First-principles data

Compound, Space group, System, Method, Remark, Result
low-density a-InGaZnO₄ model with ρ = 4.75 g·cm⁻³, -, "In atom (with a share of the trapped electrons; neighbours O at 2.13, 2.13 and 2.22 Å; nearest metal Zn at 2.64 Å; 1.95 Å from the defect) at an O vacancy holding one H (charge -1; as H on metal; the missing O was bonded to 1 In, 1 Ga and 1 Zn; nearest metals In at 2.0 Å, Zn at 2.0 Å, Ga at 2.0 Å, Ga at 3.0 Å and Zn at 3.7 Å)", r2SCAN ΔSCF, "not checked against measurements; a learned potential made the glass; it may ionize in a larger cell; metals trap two of the electrons, and in HSE06 such forms are almost never as stable as charge +1; without the cell's charged background, about 0.2 eV higher per unit of positive charge", "In 3d chemical shift in binding energy, referenced to the average of all In sites in the defect-free film -1.16 eV"
amorphous In-Ga-Zn oxide (In:Ga:Zn = 5:1:3), -, "O atom (bonded to 4 In; 3.41 Å from the defect) at an O vacancy holding one H (charge +1; as H on metal; the missing O was bonded to 2 In, 1 Ga and 1 Zn; nearest metals In at 2.0 Å, In at 2.2 Å, Zn at 2.5 Å, Ga at 2.8 Å and Zn at 3.6 Å)", r²SCAN, "not checked against measurements; a learned potential made the glass; the structure isn't a minimum in HSE06; without the cell's charged background, about 0.2 eV higher per unit of positive charge; with the core hole its sign may differ", initial-state contribution to the O 1s binding energy shift from the average over O atoms in the defect-free film 0.30 eV; defect-induced initial-state shift in the O 1s binding energy of the same atom 0.04 eV
asymmetric 54.0° grain boundary (-2 -11 8)/(-4 -1 2) (Σ63) in fcc Ir, -, -, RPBE, not checked against measurements; a lower structure may exist, E_GB 1.82 J/m2
ε-Ti₂N, #136, -, LAK, not checked against measurements, "total Fermi surface area, summed over both spins 23.8 Å⁻²; ⟨v_F⟩ 4.22 ×10⁵ m/s; density of states at the Fermi level 0.444 states/(eV atom)"
aqueous-phase reaction [Zr(OH)₂(H₂O)₆]²⁺ + C₂H₈O₇P₂ → [Zr(C₂H₆O₇P₂)(H₂O)₆]²⁺ + 2 H₂O, -, "ligand, in any protonation state: 1-hydroxyethane-1,1-diphosphonate", ωB97M-V/SMD//B3LYP-D4 with 12 explicit outer waters, "not checked against measurements, and ωB97M-V/SMD's mean absolute error on binding constants is 1.8 log units", base-10 logarithm of the equilibrium constant at 25 °C 7.1; standard reaction Gibbs energy at 25 °C -40.3 kJ mol⁻¹
ScF₃(100) surface at its five-coordinated site, -, "ligand transfer F* + AlCl(CH3)2 → CH3* + AlFCl(CH3), which hands CH3 to a top Sc atom (originally bonded to 5 F), periodic surface cell, 1.62 nm² in area", HSE06-D3(BJ)//r2SCAN+rVV10, not checked against measurements; the product has a lower form, reaction energy from the separated reactants to the separated products 1.29 eV; E_des of the gaseous product 2.91 eV
Cl-terminated m-HfO₂(-111) (9.2 Cl nm⁻²), -, "reaction Hf(hfac)2* + Cl* + Hhfac(g) → Hf(hfac)3* + HCl(g) at a top Hf atom (originally bonded to 4 O and 3 Cl), periodic surface cell, 1.31 nm² in area", r2SCAN+rVV10, not checked against measurements; a state may be metastable; crowded by its periodic images; includes the strain of a crowded layer; may include a rearrangement of the surface, reaction energy of the ligand uptake step -0.26 eV
Si substituting for Co at the coincidence interface of Si-terminated CoSi2(111) with N-terminated wurtzite AlN(000-1), -, "Co-site antisite 2.0 Å from the interface, one per 1.10 nm², 9:13 cell match, 13.9° rotation, AlN strain 0.7% and 0.7%", r²SCAN, "not checked against measurements; an idealized interface, with no sites tried inside the AlN", segregation energy relative to a substitutional site in bulk CoSi₂ (negative = favorable segregation) 0.46 eV
gaseous Zr(NHMe)(OMe)3, -, name: trimethoxo(methylamido)zirconium, ωB97M-V//ωB97X-D3(BJ), the ion is at best metastable, Zr 4d contribution to the orbital occupied by the extra electron at the optimized anion geometry 46 %; Zr 5s contribution to the orbital occupied by the extra electron at the optimized anion geometry 31 %; weight of the relaxed anion's excess-electron orbital outside the span of the occupied free-atom shells 13 %; √⟨r²⟩ of the excess-electron orbital at the anion's equilibrium structure 2.3 Å
diamond cubic Si, Fd-3m, "N on Si's site, charge -1, N relaxed off the site, no free-carrier scattering", r2SCAN + T-matrix and Boltzmann transport, this method missed its lab check on dopants that give free carriers, "κ_ph (T = 300 K, n_def = 1 × 10¹⁷ cm⁻³) 164 W/mK; κ_lat(300 K) at a defect concentration of 1×10¹⁸ cm⁻³ 160 W/mK; 300 K lattice thermal conductivity at a defect density of 1E19 cm-3 133 W/mK; 300 K lattice thermal conductivity at a defect density of 1E20 cm-3 70.6 W/mK"
V_O–N complex near the a-Al₂O₃/a-InGaZnO₄ interface, -, "a-Al₂O₃ side of interface 2, d = 5.1 Å", HISS, one site in one model; not checked against measurements, "dissociation energy for release of a free N atom, defect charge q = 0 in both initial and final states 5.31 eV"
"Ge(111), with one Cl on each top Ge atom", -, "etch step Cl2(g) → Cl (near the surface, with no covalent bond to it) + Cl (on its neighbour Ge), with the surface's Ge-Ge parted (the first reaction of Cl2 near the Ge-Ge back bond of (*Ge)3GeCl), 1.25 nm² cell", r2SCAN+rVV10, not checked against measurements, adsorption energy of the unreacted molecule (negative = exothermic) -0.17 eV